DFT results

anhydrite (calcium sulfate), (001)-oriented surface, film thickness 10.5 Å
functional: DFT (r2SCAN)
mean distance to the nearest neighbour: 1.616 Å
distance between the film's outermost nuclei: 9.378 Å
shortest distance between two atoms: 1.457 Å

arsenic, substitutional Te dopant in a sheet, 1-in-32 replacement
functional: hybrid DFT (HSE06)
electron affinity: 3.8 eV

MgZnF4 (Cmmm)
functional: LDA+U
hole mass (harmonic mean over directions): 3.140 m_e

HfTiCN (R3̄m), neutral C-site vacancy, calculated in a cell of 32 atoms
functional: DFT (r2SCAN)
density of states within about 0.4 eV of the Fermi level: 0.304 states/eV per atom